H-covered Si(001)-2×1, reaction BCl3(g) + H* → BCl2* + HCl(g) (exchange with a surface group; the two bonds swap partners) at a surface Ge atom next to Si, 2.36 nm² cell by rev-vdW-DF2//r2SCAN+rVV10 (remark: not checked against measurements) → transition-state energy relative to the adsorbed state 1.29 eV, ETS relative to separated reactants 1.04 eV, ΔE‡_rev (adsorbed products) 0.72 eV, overall kinetic barrier for reaction and desorption (largest cumulative climb between any state and a later one) 1.29 eV
a-SiO2 with 1.4 free OH/nm², ligand transfer O* + TiF4 → O-TiF3* + F*, which hands F to a top Si atom (originally bonded to 4 O), 1.45 nm² surface cell by rev-vdW-DF2//r2SCAN+rVV10 (remark: not checked against measurements; a higher saddle may lie on the way; one patch of a glass that a learned potential made; the barrier may be largely the molecule's release from another site; the site is in a strained three-membered ring; the surface is metastable, as it has a lower form) → ΔE‡ relative to the adsorbed state 0.72 eV, transition state energy with respect to the separated reactants -0.03 eV, reverse reaction barrier 1.58 eV
Si(100)-(2×1) surface with every surface dimer terminated by one H per atom, etch step (*Si)2SiCl2 + HCl(g) → (*Si)SiCl3 + *SiH (HCl breaking the Si-Si back bond; once the site has reacted with 1 HCl), 1.18 nm² surface cell by RPBE//r2SCAN+rVV10 (remark: r2SCAN+rVV10 missed its lab check on barriers; a higher saddle may lie on the way; a lower path may exist; other bonds change too) → ΔE‡ relative to the adsorbed state 2.21 eV, transition state energy with respect to the separated reactants 2.21 eV, activation energy of the reverse reaction, measured from an intermediate 1.50 eV
Si28B6P4O75 model of BPSG with three B and two P for every 14 Si, reaction P=O + NH3 → P(NH2)-OH of one molecule with one P=O bond, for one 1.45 Å bond taken as typical, with the attacked P fourfold coordinated by O at 1.45, 1.56, 1.56 and 1.58 Å and the doubly bonded O 1-fold coordinated by P by PBE0-D3(BJ) on r2SCAN+rVV10 geometries (remark: barely checked against measurements; the glass is a bond-switching model; other bonds change too; probably about 0.2 eV too low, to judge by coupled cluster on molecules; includes the molecule's move from another atom, where it may react more easily) → transition-state energy above the molecule's lowest state beside the bond 1.49 eV
OH-terminated amorphous Al2O3 (7.2 OH nm⁻²), reaction O-H* + SiHCl3 → O-SiHCl2* + HCl, 1.11 nm² supercell by ωB97M-V//r2SCAN+rVV10 (remark: r2SCAN+rVV10 missed its lab check on barriers; includes a surface proton's move; one patch of a glass that a learned potential made; other bonds change too; the slab has a lower form) → ΔE‡ (from the adsorbed state) 0.11 eV
Cl-covered Ru(0001) (1.0 Cl atoms per nm² on the terrace), etch step *RuO3 + *Cl → RuO3Cl(g) (the Ru is an adatom, and takes Cl from the terrace), 1.01 nm² surface cell by r2SCAN+rVV10 (remark: not checked against measurements; a higher saddle may lie on the way; a lower path may exist; a structure isn't fully relaxed) → energy barrier 1.07 eV, barrier for the reverse step, starting from the adsorbed products 0.44 eV
Ge(110) surface with its remaining dangling bonds terminated by H, reaction SiH2Cl2(g) → SiH2Cl* + Cl* (dissociative adsorption) at two bonded surface atoms (bare Ge and bare Ge), 1.36 nm² surface cell by RPBE//r2SCAN+rVV10 (remark: r2SCAN+rVV10 missed its lab check on barriers) → transition-state energy relative to the adsorbed state 0.61 eV, ETS relative to separated reactants 0.84 eV, Ea,rev 1.35 eV, overall reaction barrier, maximum energy rise from any state to a subsequent state 0.84 eV
F-terminated m-ZrO2(-111) (18.0 F nm⁻²), ligand transfer F* + Ga(NMe2)3 → NMe2* + GaF(NMe2)2, which hands NMe2 to a top Zr atom (originally bonded to 5 F and 3 O), 1.33 nm² surface cell by rev-vdW-DF2//r2SCAN+rVV10 (remark: r2SCAN+rVV10 missed its lab check on barriers; a higher saddle may lie on the way; a lower path may exist; the starting site has a lower form; the surface is metastable, as it has a lower form) → ΔE‡ relative to the adsorbed state 0.44 eV, transition state energy with respect to the separated reactants -0.45 eV, barrier for the reverse step, starting from the adsorbed products 0.56 eV, overall barrier height with desorption, max(Ej − Ei) for state j after state i 1.32 eV
β-Si3N4 (0001) surface with NH2 and NH densities of 6.0 and 6.0 nm⁻², respectively, reaction Mo(CO)6 → Mo(CO)5* + CO (neutral ligand's displacement), 1.50 nm² surface cell by RPBE//r2SCAN+rVV10 (remark: not checked against measurements) → transition-state energy relative to the adsorbed state 1.73 eV, ETS relative to separated reactants 1.98 eV, ΔE‡_rev (adsorbed products) 0.68 eV, overall kinetic barrier for reaction and desorption (largest cumulative climb between any state and a later one) 1.98 eV
bare (110) face of molybdenum, reaction C4H9S* → C4H8 + SH* at a full inhibitor layer of butanethiol (bound by BuSH → C4H9S* + ½ H2; 5.9 per nm²), 1.54 nm² supercell by rev-vdW-DF2//r2SCAN+rVV10 (remark: r2SCAN+rVV10 missed its lab check on layers' densities and losses; a higher saddle may lie on the way) → reaction barrier 1.64 eV, largest on-path barrier, referenced to a local minimum along the path 1.88 eV
Ti(0001) with 0.8 F per nm² on its terrace, etch step *TiF3 + *F → TiF4(g) (the Ti is an adatom, and takes F from the terrace), 1.19 nm² cell by r2SCAN+rVV10 (remark: not checked against measurements; a higher saddle may lie on the way; r2SCAN+rVV10's magnetism here may be an artefact) → energy barrier 0.59 eV, barrier for the reverse step, starting from the adsorbed products 0.14 eV, overall barrier height with desorption, max(Ej − Ei) for state j after state i 4.14 eV
bare Pt(111), reaction HfCl4 → HfCl3* + Cl* (dissociative adsorption), 1.07 nm² cell by rev-vdW-DF2//r2SCAN+rVV10 (remark: r2SCAN+rVV10 missed its lab check on barriers; its electronic state is in doubt) → transition-state energy relative to the adsorbed state 0.33 eV, ETS relative to separated reactants -1.20 eV, Ea,rev 0.25 eV, overall reaction barrier, maximum energy rise from any state to a subsequent state 0.33 eV
bare (111) face of copper, reaction TiBr4 → TiBr3* + Br*, 0.88 nm² supercell by optB88-vdW//r2SCAN+rVV10 (remark: r2SCAN+rVV10 missed its lab check on barriers; a lower path may exist; a structure isn't fully relaxed) → ΔE‡ (from the adsorbed state) 0.13 eV, ETS relative to the separated reactants -1.21 eV
amorphous HfO2 with 6.7 OH per nm², carrying the product of O-H* + RuO4 → O-RuO3(OH)*, reaction RuO3(OH)* + H2 → (RuO3(OH)·H2)* (with its H-H bond parted), 1.19 nm² cell by optB88-vdW//r2SCAN+rVV10 (remark: not checked against measurements; one patch of a glass that a learned potential made) → ΔE‡ (from the adsorbed state) 0.25 eV, ETS relative to the separated reactants 0.10 eV, energy change of reaction from isolated reactants to adsorbed products -3.01 eV
TiN(100) (clean surface), reaction Hf(NMe2)4 → C8H23HfN4* + H* (by C-H scission, with the H going to the surface's N; Hf(NMe2)4 = tetrakis(dimethylamido)hafnium), 1.16 nm² supercell by rev-vdW-DF2//r2SCAN+rVV10 (remark: r2SCAN+rVV10 missed its lab check on barriers; crowded by its periodic images) → ΔE‡ (from the adsorbed state) 1.32 eV, ETS relative to the separated reactants -1.20 eV
clean GaN(0001) with N adatoms, reaction 2 N (adatoms) → N2(g) (desorption of a group V dimer) at two adatoms in neighbouring hollows (bare N and bare N), not counting the cost of moving one adatom there from the 2×2 pattern, 1.05 nm² cell by rev-vdW-DF2//r2SCAN+rVV10 (remark: not checked against measurements; a spin crossing wasn't calculated; its electronic state is in doubt) → activation energy Ea 2.33 eV